crystal  space group  functional  remark  result  measured
AgFeF4  No. 63  r²SCAN+U  -  gap slope with pressure -75.9 meV/GPa; calculated gap slope with log volume 4.45 eV; calculated least direct gap slope with log volume 4.44 eV; log moment slope with log volume 0.02; hydrostatic bulk modulus 58.6 GPa  -
Ba2FeMoO6  Immm  r²SCAN+U  -  gap slope with pressure -37.1 meV/GPa; calculated gap slope with log volume 5.07 eV; calculated least direct gap slope with log volume 5.07 eV; log moment slope with log volume -0.13; hydrostatic bulk modulus 137 GPa  Ba2FeMoO6 (tetragonal double perovskite, I4/mmm): bulk modulus = 190 GPa (290 K, equation-of-state fit to 4.7 GPa, B' = 4, neutron diffraction under pressure)
BaCaFe4O8  No. 162  r²SCAN+U  -  gap slope with pressure 2.3 meV/GPa; calculated gap slope with log volume -0.24 eV; calculated least direct gap slope with log volume -0.20 eV; log moment slope with log volume 0.11; hydrostatic bulk modulus 102 GPa  -
cesium hexafluororhenate(IV)  No. 164  r2SCAN meta-GGA  -  gap slope with pressure -14.4 meV/GPa; calculated gap slope with log volume 0.36 eV; calculated least direct gap slope with log volume 0.29 eV; log moment slope with log volume 0.01; hydrostatic bulk modulus 25.1 GPa  -
C18H36La2O18S6  No. 2  r²SCAN+rVV10  -  gap slope with pressure -3.0 meV/GPa; calculated gap slope with log volume 0.07 eV; calculated least direct gap slope with log volume 0.05 eV; hydrostatic bulk modulus 22.8 GPa  -
Na2Pb3Br8  No. 12  r²SCAN+rVV10  -  gap slope with pressure -38.0 meV/GPa; calculated gap slope with log volume 0.70 eV; calculated least direct gap slope with log volume 0.70 eV; hydrostatic bulk modulus 18.5 GPa  -
YBiTe3  No. 160  r²SCAN+rVV10  -  gap slope with pressure -83.5 meV/GPa; calculated gap slope with log volume 2.49 eV; calculated least direct gap slope with log volume 2.14 eV; hydrostatic bulk modulus 29.8 GPa  -
double perovskite Sr2ScTaO6  No. 14  r2SCAN meta-GGA  -  gap slope with pressure 17.6 meV/GPa; calculated gap slope with log volume -2.89 eV; calculated least direct gap slope with log volume -3.01 eV; hydrostatic bulk modulus 165 GPa  -
Cs2LiScCl6  R-3m  r²SCAN+rVV10  -  gap slope with pressure 8.9 meV/GPa; calculated gap slope with log volume -0.22 eV; calculated least direct gap slope with log volume -0.22 eV; hydrostatic bulk modulus 24.2 GPa  -
Nd3MnAlS7  No. 173  r2SCAN meta-GGA  4f levels left out; 4f moments left out  gap slope with pressure -1.2 meV/GPa; calculated gap slope with log volume 0.08 eV; calculated least direct gap slope with log volume 0.42 eV; log moment slope with log volume 0.17; hydrostatic bulk modulus 61.1 GPa  -
LaNiIrO6  No. 149  r²SCAN+U  -  gap slope with pressure -3.7 meV/GPa; calculated gap slope with log volume 0.51 eV; calculated least direct gap slope with log volume 0.98 eV; log moment slope with log volume 0.59; hydrostatic bulk modulus 137 GPa  -
Zr3Ni4Sb4  No. 121  r2SCAN meta-GGA  -  gap slope with pressure 1.6 meV/GPa; calculated gap slope with log volume -0.19 eV; calculated least direct gap slope with log volume -0.12 eV; hydrostatic bulk modulus 117 GPa  -
CaLa2SnO6  R-3  r2SCAN meta-GGA  -  gap slope with pressure 62.4 meV/GPa; calculated gap slope with log volume -6.82 eV; hydrostatic bulk modulus 109 GPa  -
In4SnTe7  Pmn21  r²SCAN+rVV10  -  gap slope with pressure -187 meV/GPa; calculated gap slope with log volume 3.38 eV; calculated least direct gap slope with log volume 3.38 eV; hydrostatic bulk modulus 18.1 GPa  -
SrCaSn  No. 62  r2SCAN meta-GGA  -  gap slope with pressure -39.9 meV/GPa; calculated gap slope with log volume 1.27 eV; calculated least direct gap slope with log volume 1.29 eV; hydrostatic bulk modulus 31.9 GPa  -
BaPd2S4  No. 11  r2SCAN meta-GGA  -  gap slope with pressure -9.6 meV/GPa; calculated gap slope with log volume 0.48 eV; calculated least direct gap slope with log volume 0.25 eV; hydrostatic bulk modulus 50.5 GPa  -
Na2CaP2S6·8H2O  No. 15  r²SCAN+rVV10  -  gap slope with pressure 71.4 meV/GPa; calculated gap slope with log volume -2.05 eV; calculated least direct gap slope with log volume -2.05 eV; hydrostatic bulk modulus 28.7 GPa  -
beryllia  No. 223  r2SCAN meta-GGA  -  gap slope with pressure 18.8 meV/GPa; calculated gap slope with log volume -3.39 eV; calculated least direct gap slope with log volume -3.39 eV; hydrostatic bulk modulus 180 GPa  BeO (P63mc): bulk modulus = 220.1 GPa (adiabatic)
KAg3Se2  C2/m  r2SCAN meta-GGA  -  gap slope with pressure -6.8 meV/GPa; calculated gap slope with log volume 0.22 eV; calculated least direct gap slope with log volume -0.63 eV; hydrostatic bulk modulus 32.1 GPa  -
caesium hexafluoroiridate(IV)  No. 164  r2SCAN meta-GGA  -  gap slope with pressure -5.0 meV/GPa; calculated gap slope with log volume 0.12 eV; calculated least direct gap slope with log volume 0.09 eV; log moment slope with log volume 0.03; hydrostatic bulk modulus 24.6 GPa  -
C6H6LaNO8S  No. 2  r²SCAN+rVV10  -  gap slope with pressure 5.9 meV/GPa; calculated gap slope with log volume -0.22 eV; calculated least direct gap slope with log volume -0.38 eV; hydrostatic bulk modulus 36.5 GPa  -
calcium selenate  No. 141  r2SCAN meta-GGA  -  gap slope with pressure 43.9 meV/GPa; calculated gap slope with log volume -3.26 eV; calculated least direct gap slope with log volume -3.26 eV; hydrostatic bulk modulus 74.2 GPa  -
Co2(TeO3)F2  Pnma  r²SCAN+U  -  gap slope with pressure -24.8 meV/GPa; calculated gap slope with log volume 1.99 eV; calculated least direct gap slope with log volume 1.72 eV; log moment slope with log volume 0.04; hydrostatic bulk modulus 80.2 GPa  -
Sb2O(SO4)(TeO3)  No. 2  r2SCAN meta-GGA  -  gap slope with pressure -24.3 meV/GPa; calculated gap slope with log volume 0.90 eV; hydrostatic bulk modulus 37.0 GPa  -
AgIn2SbO6  No. 146  r2SCAN meta-GGA  -  gap slope with pressure 18.9 meV/GPa; calculated gap slope with log volume -2.64 eV; calculated least direct gap slope with log volume -2.46 eV; hydrostatic bulk modulus 140 GPa  -
NiSnF6  No. 148  r²SCAN+U  -  gap slope with pressure 2.2 meV/GPa; calculated gap slope with log volume -0.06 eV; calculated least direct gap slope with log volume 0.21 eV; log moment slope with log volume -0.03; hydrostatic bulk modulus 26.2 GPa  -
NaTl3Cu4Te2O12  C2/m  r2SCAN meta-GGA  -  gap slope with pressure 3.8 meV/GPa; calculated gap slope with log volume -0.24 eV; calculated least direct gap slope with log volume -0.37 eV; log moment slope with log volume -0.01; hydrostatic bulk modulus 63.9 GPa  -
BaSrMgAsP  No. 36  r²SCAN+rVV10  -  gap slope with pressure -20.2 meV/GPa; calculated gap slope with log volume 0.80 eV; hydrostatic bulk modulus 39.7 GPa  -
terbium orthoniobate  No. 15  r2SCAN meta-GGA  4f levels left out  gap slope with pressure -7.6 meV/GPa; calculated gap slope with log volume 1.13 eV; hydrostatic bulk modulus 149 GPa  -
51R-carborundum  No. 160  r2SCAN meta-GGA  -  gap slope with pressure 0.5 meV/GPa; calculated gap slope with log volume -0.12 eV; calculated least direct gap slope with log volume -0.36 eV; hydrostatic bulk modulus 228 GPa  SiC (3C, F-43m): pressure slope of the gap = -3.4 meV/GPa (reanalysed experimental data, absorption edge); SiC (phase not stated): bulk modulus = 226.5 GPa (ceramic, hot-pressed with AlN sintering aid, ultrasonic)
C14H15N3O  No. 4  r²SCAN+rVV10  -  gap slope with pressure -145 meV/GPa; calculated gap slope with log volume 1.86 eV; calculated least direct gap slope with log volume 1.86 eV; hydrostatic bulk modulus 12.8 GPa  -
Ba4MgGe2N6  No. 70  r2SCAN meta-GGA  -  gap slope with pressure 51.2 meV/GPa; calculated gap slope with log volume -3.77 eV; hydrostatic bulk modulus 73.7 GPa  -